Computed values

Na₂MgNbS₂F₃ (space group P6̄m2) by r²SCAN → bulk modulus 73 GPa
ThVN₃ (space group R3c), temperature: 300 by Boltzmann equation in the hybrid HSE06 → mean lattice thermal conductivity at 300 K by the Boltzmann equation in HSE06 4.56 W/(m K), lattice thermal conductivity in its worst direction at 300 K by the Boltzmann equation in HSE06 4.54 W/(m K), ratio of the best direction's lattice thermal conductivity to the worst's at 300 K by the Boltzmann equation in HSE06 1.01, mean width of the phonons, as a share of their frequency, at 300 K by the Boltzmann equation in HSE06 3.12 %, share of the lattice thermal conductivity that is tunnelling between modes at 300 K by the Boltzmann equation in HSE06 12.55 %
beta-ThSi₂ by r²SCAN → density 7.81 g/cm³, energy above competing phases -30 meV/atom, cohesive energy 5.72 eV/atom, states at Fermi level 0.43 per eV per atom [measured: density 7.78 g/cm³ (β, hexagonal, theoretical (X-ray) density)]
BiSbAs₂ (space group Pmc2₁) by r2SCAN+rVV10 → magnetic moment 0.00 μB/atom
Chevrel-phase MgMo3Se4 (space group P-1) by HSE → computed band gap 1.92 eV
Y4Rh3 (space group I-43d) by r²SCAN → formation energy -0.74 eV/atom
post-titanite CaGe₂O₅ by r2SCANh → formation energy -2.29 eV/atom
AgAu₂Ge₂Si₃P₆ (space group I4̄2m), temperature: 900, bands: hse06, carriers: holes, doping: 19 by AMSET without the carriers' screening of phonons (r2SCAN's bands fitted to HSE06's, with spin-orbit coupling) → share of polar phonons in the pure crystal's scattering of holes at 900 K 76 %, rate at which polar phonons scatter holes in the pure crystal at 900 K 49.3 per ps, conductivity with 10¹⁹ holes per cm³ at 900 K by AMSET 63 S/cm, Seebeck coefficient with 10¹⁹ holes per cm³ at 900 K by AMSET 448 μV/K